| Crystal | System | Method | Length of the shortest tungsten–tungsten bond [Å] | Largest bond length d(W–W) [Å] | Length of the W-O bond to the adsorbed species [Å] |
|---|---|---|---|---|---|
| bare (110)-oriented tungsten surface | surface W atom (bonded to 10 W, and to O of the adsorbate; 0.1 Å above the adsorbate-free surface's top heavy atom) beside intact adsorbed H2O, coverage 0.88 per nm² | r2SCAN+rVV10 | 2.75 | 3.18 | 2.26 |